{"formula": "HfZrO₄", "sg": "#7", "case": "vacancy-La pair (V_O–La_Zr), at an O site coordinated by 1 Hf and 2 Zr (mean distance 2.11 Å), magnetic moment 1 μB in charge state +2 and 0 μB in charge state +1", "xc": "HISS", "remark": "from an extrapolated curve; such values missed their lab check", "reorganization energy in charge state +2, from the optimized geometry of charge state +1 [eV]": 1.34, "Huang–Rhys factor in charge state +2, starting from the geometry of charge state +1": 40}
{"formula": "monoclinic HfO₂", "case": "H-Ba pair (Hᵢ–Ba_Hf), net magnetization 1 μB (q = 0), 0 μB (q = -1), metastable geometry for q = -1", "xc": "HSE", "remark": "one charge is never the lowest (negative U); such values missed their lab check", "reorganization energy in charge state 0, from the optimized geometry of charge state -1 [eV]": 1.20, "Huang–Rhys factor in charge state 0, starting from the geometry of charge state -1": 51, "1D effective phonon energy ħΩ, charge 0, 0/-1 CCD [meV]": 19, "reorganization energy in charge state -1, from the optimized geometry of charge state 0 [eV]": 1.64, "Huang–Rhys factor in charge state -1, starting from the geometry of charge state 0": 66, "1D effective phonon energy ħΩ, charge -1, 0/-1 CCD [meV]": 22}